Simulation summary

DFT (PBEsol) run on ZrO2 (space group Pca21), (100) surface, 7.9 Å film finished: ionization energy = 7.34 eV
HSE06@PBE run on Cd2HgS2Se (space group P3m1, #156), (11-20)-oriented surface, 4.3 Å thin film finished: ionization energy = 6.39 eV
WC run on Ga2AlP3 (space group P3m1, #156), (11-20)-oriented surface, 3.9 Å thin film finished: ionization energy = 5.62 eV
DFT-LDA run on InGaAsSb (space group R3m), (11-20) surface, 4.3 Å film finished: ionization energy = 5.22 eV